{"compound": "Rb16Hg7NiF32", "space_group": "Pmmm", "system": "(010) surface", "method": "DFT-r2SCAN", "surface energy [J/m2]": 0.24}
{"compound": "eta-Ta2N3(1 0 1)", "method": "DFT-PBEsol", "surface energy [J/m2]": 1.93}